Simulation summary

PBE gives NaNiZr2F11 (C2/m) a formation energy of -3.22 eV per atom.